First-principles data

HSE gives amorphous In_5Ga_1Zn_6O_x (remark: a learned potential made the glass) a share of the lowest empty state on In of 27 %, a share of the lowest empty state on Ga of 3 %, a share of the lowest empty state on Zn of 21 % and a share of the lowest empty state on O of 49 %. HSE predicts that amorphous In-Ga-Zn oxide (In:Ga:Zn = 10:1:1) (remark: a learned potential made the glass) has a share of the lowest empty state on In of 42 %, a share of the lowest empty state on Ga of 2 %, a share of the lowest empty state on Zn of 3 % and a share of the lowest empty state on O of 52 %. HSE predicts that amorphous In_1Ga_4Zn_1O_x (remark: a learned potential made the glass) has a share of the lowest empty state on In of 14 %, a share of the lowest empty state on Ga of 26 %, a share of the lowest empty state on Zn of 7 % and a share of the lowest empty state on O of 52 %. HSE gives amorphous In-Ga-Zn oxide (In:Ga:Zn = 1:3:6) (remark: a learned potential made the glass) a share of the lowest empty state on In of 9 %, a share of the lowest empty state on Ga of 13 %, a share of the lowest empty state on Zn of 31 % and a share of the lowest empty state on O of 48 %. HSE gives amorphous In2O3 (remark: a learned potential made the glass) a share of the lowest empty state on In of 47 % and a share of the lowest empty state on O of 53 %. HSE predicts that amorphous In-Sn-O (In:Sn = 9:1) (remark: a learned potential made the glass; not checked against measurements) has a share of the lowest empty state on In of 43 %, a share of the lowest empty state on Sn of 4 % and a share of the lowest empty state on O of 53 %.